Calculated properties

reaction Ir(cod)(Cp)* + O* → Ir(cyclo[CCHCHCHCH])(cod)* + OH* on Ir(211), cod: 1,5-cyclooctadiene by RPBE//rev-vdW-DF2 (remark: this method puts whole depositions too far uphill; an adsorbate's ring lies on the surface, and has nearly left its metal) → ΔEr (each adsorbed species calculated separately) -0.98 eV
Al(CH3)3Cl* → Al(CH3)3* + Cl* on η2-CuAl(001) (Al/Cu-terminated, axis convention b < c < a) by r²SCAN+rVV10//rev-vdW-DF2 (remark: this method puts whole depositions too far uphill) → ΔEr (each adsorbed species calculated separately) -0.35 eV
decomposition of adsorbed COOH to adsorbed CO and adsorbed OH on the Rh(100) surface by r²SCAN+rVV10//rev-vdW-DF2 (remark: not checked against measurements) → ΔEr (each adsorbed species calculated separately) -0.63 eV
elementary step AlH(CH3)Cl* → AlH(CH3)* + Cl* at the Al/Ru-terminated (110) surface of RuAl by optB88-vdW//rev-vdW-DF2 (remark: this method puts whole depositions too far uphill) → ΔEr (each adsorbed species calculated separately) -0.10 eV
reaction CH3OH* → CH2OH* + H* on Ru(10-15) precovered with 1.2 DMBD per nm², 1.69 nm² cell, dmbd: 2,3-dimethylbutadiene by RPBE//rev-vdW-DF2 (remark: not checked against measurements) → ΔEr (each adsorbed species calculated separately) -0.36 eV
OH-terminated amorphous SiO2 (4.1 OH nm⁻²), reaction O-H* + O-SiHMe(OEt)* → (O)2SiHMe* + EtOH (later ligand exchange; following O-H* + SiHMe(OEt)2 → O-SiHMe(OEt)* + EtOH; the grafted Si is bonded to one O of the surface), periodic cell with a 1.45 nm² cross section by HSE06-D3(BJ)//r²SCAN+rVV10 with a ωB97M-V cluster correction (remark: not checked against measurements; one patch of a glass that a learned potential made; the reference surface relaxed to a lower form) → reaction energy ΔE with the products at infinite separation 0.87 eV, energy change to the adsorbed products, before desorption 0.42 eV, desorption energy of the gas-phase product 0.45 eV